crystal  space group  theory  result  observed
W7Sb4Se14  P-3  r²SCAN+D4  volumetric mass density 7.83 g/cm3; E_compound − E_competing phases 34 meV per atom  -
Zr6TaIn3C6Bi2  P-3m1  r²SCAN+rVV10  volumetric mass density 8.13 g/cm3; DOS at the Fermi level 0.271 per eV per atom  -
Cr2GaN  P6_3/mmc  r2SCAN meta-GGA  volumetric mass density 6.70 g/cm3; E_compound − E_competing phases 33 meV per atom; cohesive energy per atom 4.11 eV atom⁻¹; DOS at the Fermi level 0.48 per eV per atom  density = 6.82 g/cm³ (hexagonal, calculated from lattice parameters)
CsBa20O20  Fmmm  r²SCAN+rVV10  volumetric mass density 4.94 g/cm3; E_compound − E_competing phases 98 meV per atom; cohesive energy per atom 5.16 eV atom⁻¹; DOS at the Fermi level 0.04 per eV per atom  -
double perovskite NaLa2TaO6  -  r2SCAN meta-GGA  volumetric mass density 6.91 g/cm3; E_compound − E_competing phases -5 meV per atom; cohesive energy per atom 6.75 eV atom⁻¹  -
V4N5  I4/m  r2SCAN meta-GGA  volumetric mass density 5.61 g/cm3; E_compound − E_competing phases 87 meV per atom; cohesive energy per atom 5.86 eV atom⁻¹; DOS at the Fermi level 0.42 per eV per atom  -
Sm9Fe8Ge12O48  P1  r²SCAN+U  volumetric mass density 5.91 g/cm3; E_compound − E_competing phases 23 meV per atom  -
SrCa3Se2S2  I4/mmm  r²SCAN+rVV10  volumetric mass density 3.50 g/cm3; E_compound − E_competing phases 34 meV per atom; cohesive energy per atom 4.91 eV atom⁻¹  -